1. silanol-terminated SiO2 (α-cristobalite, (101) face) with 4.9 single ≡Si–OH sites per nm², C atom (in a molecule with no bond to the surface; bonded to 2 C and Si) of intact adsorbed SiPh(OMe)3, adsorption density 0.61 nm⁻²: HSE06 ΔSCF on r2SCAN+rVV10 geometries (remark: not checked against measurements) core-level C 1s binding-energy shift (relative to C bonded to 2 C and Si in gaseous SiPh(OMe)3) 0.78 eV